Computed values

With LAK on r²SCAN geometries, we obtain for an O atom (bonded to 2 In and 1 Zn; 1.51 Å from the defect) at interstitial H (charge +1; as a hydroxyl; nearest metals Ga at 2.3 Å, Ga at 2.3 Å, Zn at 2.5 Å, In at 2.9 Å and In at 3.0 Å) in a-InGaZnO4 (low density, 5.53 g/cc) (remark: such values missed their lab check; a learned potential made the glass; includes a lasting rearrangement of the glass) a ¹⁷O quadrupolar coupling constant C_Q of 2.83 MHz.

Calculations on an O atom (bonded to 4 In; to 3 In without the defect; 3.53 Å from the defect) at interstitial H (charge -1; as a hydroxyl; nearest metals In at 2.8 Å, In at 2.8 Å, In at 2.9 Å, In at 3.0 Å and In at 3.1 Å) in amorphous In-Ga-Zn oxide (In:Ga:Zn = 2:1:1) with DFT-r2SCAN (remark: such values missed their lab check; a learned potential made the glass; it may ionize in a larger cell; metals trap two of the electrons, and in HSE06 such forms are almost never as stable as charge +1; includes a lasting rearrangement of the glass) yield a ¹⁷O quadrupolar coupling constant C_Q of 2.49 MHz and a η (EFG) of 0.73.

Calculations on an O atom (bonded to 4 Zn; 2.54 Å from the defect) at interstitial H (charge -1; as H on metal; nearest metals In at 1.8 Å, Zn at 2.3 Å, In at 2.8 Å, Zn at 3.0 Å and Zn at 3.1 Å) in In-Ga-Zn oxide (amorphous, 4:2:3 metal atomic ratio) with LAK on r²SCAN geometries (remark: such values missed their lab check; a learned potential made the glass; usually not the lowest form at this charge) yield a ¹⁷O quadrupolar coupling constant C_Q of -2.63 MHz.

Calculations on an O atom (bonded to 4 In; 3.49 Å from the defect) at interstitial H (charge +1; as a hydroxyl; nearest metals In at 2.5 Å, In at 2.7 Å, Zn at 2.7 Å, In at 2.9 Å and In at 3.1 Å) in In-Ga-Zn oxide (amorphous, 10:1:1 metal atomic ratio) with LAK on r²SCAN geometries (remark: such values missed their lab check; a learned potential made the glass) yield a ¹⁷O quadrupolar coupling constant C_Q of -2.32 MHz.

With HSE06 on r²SCAN geometries, we obtain for an O atom (bonded to 3 In; 3.36 Å from the defect) at an O vacancy holding one H (charge -1; as H on metal; the missing O was bonded to 4 In; nearest metals Ga at 1.6 Å, In at 2.2 Å, In at 2.3 Å, In at 2.6 Å and In at 3.7 Å) in amorphous In-Ga mixed oxide with a molar In-to-Ga ratio of 3:1 (remark: such values missed their lab check; a learned potential made the glass; it may ionize in a larger cell; metals trap two of the electrons, and in HSE06 such forms are almost never as stable as charge +1) a ¹⁷O quadrupolar coupling constant C_Q of 4.14 MHz.

Calculations on an O atom (bonded to 2 Ga and 1 Zn at 1.83 to 1.95 Å) in amorphous In-Ga-Zn oxide (In:Ga:Zn = 2:1:2) (defect-free, quenched sample 4) with DFT-r2SCAN (remark: such values missed their lab check; a learned potential made the glass) yield a ¹⁷O quadrupolar coupling constant C_Q of -4.41 MHz and a η (EFG) of 0.62.

Calculations on an O atom (bonded to 3 In and 1 Zn at 1.99 to 2.25 Å) in amorphous In-Ga-Zn oxide (In:Ga:Zn = 5:1:3) (defect-free, quenched sample 4) with DFT-r2SCAN (remark: such values missed their lab check; a learned potential made the glass) yield a ¹⁷O quadrupolar coupling constant C_Q of -1.67 MHz and a η (EFG) of 0.88.

With LAK on r²SCAN geometries, we obtain for an O atom (bonded to 2 In, 1 Ga and 1 Zn; 3.15 Å from the defect) at interstitial H (charge -1; as a hydroxyl; nearest metals Zn at 2.2 Å, In at 2.5 Å, In at 2.7 Å, Ga at 3.3 Å and Ga at 3.3 Å) in amorphous In-Ga-Zn oxide (In:Ga:Zn = 3:1:2) (remark: such values missed their lab check; a learned potential made the glass; the structure isn't a minimum in HSE06; it may ionize in a larger cell; metals trap two of the electrons, and in HSE06 such forms are almost never as stable as charge +1; includes a lasting rearrangement of the glass) a ¹⁷O quadrupolar coupling constant C_Q of -1.63 MHz.

With r²SCAN with semicore states, we obtain for an O atom (bonded to 4 In at 2.12 to 2.28 Å) in amorphous In2O3 (defect-free, quenched sample 4) (remark: such values missed their lab check; a learned potential made the glass) a ¹⁷O quadrupolar coupling constant C_Q of -3.12 MHz.

Calculations on an O atom (bonded to 1 In, 1 Ga and 1 Zn; 2.85 Å from the defect) at an O vacancy holding two H (charge +2; as one H on metal and a hydroxyl; the missing O was bonded to 1 In, 2 Ga and 1 Zn; nearest metals Ga at 1.7 Å, Ga at 2.2 Å, In at 2.4 Å, Zn at 2.5 Å and Zn at 3.6 Å) in In-Ga-Zn oxide (amorphous, 1:2:1 metal atomic ratio) with LAK on r²SCAN geometries (remark: such values missed their lab check; a learned potential made the glass) yield a ¹⁷O quadrupolar coupling constant C_Q of 4.07 MHz.

Calculations on an O atom (bonded to 2 In and 2 Zn; 3.37 Å from the defect) at an O vacancy (charge 0; the missing O was bonded to 1 In and 3 Zn; nearest metals In at 1.7 Å, Zn at 1.7 Å, Zn at 1.7 Å, Zn at 2.6 Å and Zn at 3.3 Å) in amorphous In-Zn mixed oxide with a molar In-to-Zn ratio of 1:1 with DFT-r2SCAN (remark: such values missed their lab check; a learned potential made the glass) yield a ¹⁷O quadrupolar coupling constant C_Q of 2.58 MHz and a η (EFG) of 0.70.

With HSE06 on r²SCAN geometries, we obtain for an O atom (bonded to 1 Ga and 2 Zn; 2.84 Å from the defect) at an O vacancy holding two H (charge 0; as two H on metals; the missing O was bonded to 2 Ga and 1 Zn; nearest metals Ga at 1.8 Å, Zn at 2.0 Å, Zn at 2.5 Å, Zn at 2.6 Å and Zn at 3.5 Å) in amorphous Ga-Zn mixed oxide with a molar Ga-to-Zn ratio of 1:2 (remark: such values missed their lab check; a learned potential made the glass; includes a lasting rearrangement of the glass) a ¹⁷O quadrupolar coupling constant C_Q of 4.62 MHz.